Computed values

Crystal & System & Theory & Remark & Result \\
\hline
low-density amorphous InGaZnO$_{4}$ (4.75 g/cm³) & O atom (bonded to 1 In and 2 Zn; 3.04 Å from the defect) at interstitial H (charge -1; as a hydroxyl; nearest metals Zn at 2.4 Å, In at 2.6 Å, In at 2.6 Å, In at 2.9 Å and Zn at 3.2 Å) & r2SCAN & such values missed their lab check; a learned potential made the glass; it may ionize in a larger cell; metals trap two of the electrons, and in HSE06 such forms are almost never as stable as charge +1 & ¹⁷O quadrupole coupling C_Q (eQV_zz/h) 4.52 MHz; η (EFG) 0.24 \\
amorphous SiO2 with 4.1 OH per nm² & (benzene)(1,3-cyclohexadiene)ruthenium adsorbed, 1.45 nm² cell & optB88-vdW//r2SCAN+rVV10 & not checked against measurements; one patch of a glass that a learned potential made; the slab has a lower form & ΔE$_{ads}$ for the molecularly adsorbed state (negative = stable) -1.28 eV \\